DFT results

kesterite-type SnZnCu2S4, +3.6% (001) biaxial strain; PET-OMAD-S (machine-learned potential); energy relative to the unstrained cell: 10.83 meV/atom; mean in-plane stress, positive in tension: 2.433 GPa
α-Al4SiC4, +3% strain applied along the [1-100] axis; MS2; energy relative to the unstrained cell: 9.840 meV/atom; uniaxial stress, positive in tension: 9.360 GPa
tetragonal SnMoW (I4/mmm, #139), -0.5% (001) biaxial strain; CHGNet 0.3.0 (machine-learned potential) (remark: doubtful: it relaxed to a cell whose proportions differ from the given one's by over 8%); energy relative to the unstrained cell: 0.340 meV/atom; mean in-plane stress, positive in tension: -0.555 GPa
NiAs-type BaO (P63/mmc, #194), -3% (11-20) biaxial strain; rigid-ion Morse (force field); energy relative to the unstrained cell: 11.18 meV/atom; mean in-plane stress, positive in tension: -2.795 GPa
trigonal InLiRbCsH6 (P3m1, #156), -1.6% (0001) biaxial strain; PET-MAD-S 1.6 (machine-learned potential); energy relative to the unstrained cell: 1.228 meV/atom; mean in-plane stress, positive in tension: -0.746 GPa
BaSrCa2P2O (I4mm), +0.5% uniaxial strain along [001]; DFT (LDA); energy relative to the unstrained cell: 0.143 meV/atom; uniaxial stress, positive in tension: 0.464 GPa
Ag2CdSiSeTe3 (Cm), -3.6% biaxial strain in the (100) plane, other dimensions held; PET-OMat-S (machine-learned potential); energy relative to the unstrained cell: 23.03 meV/atom; mean in-plane stress, positive in tension: -3.349 GPa
PdSbAs (Pmn21), +1.6% biaxial strain in the (001) plane; SevenNet-0 (machine-learned potential) (remark: doubtful: it relaxed to a cell whose proportions differ from the given one's by over 8%); energy relative to the unstrained cell: 2.666 meV/atom; mean in-plane stress, positive in tension: 1.249 GPa